Computed values

1. Sc6In2O (Fm-3m), (111) surface, 10.3 Å film: r2SCAN density of states within about 0.2 eV of the Fermi level 1.275 states/eV per atom
2. In<sub>2</sub>NiCa, (001)-oriented film, about 8 Å thick, with Cd for the outermost In: HSE06 density of states within about 0.2 eV of the Fermi level 0.378 states/eV per atom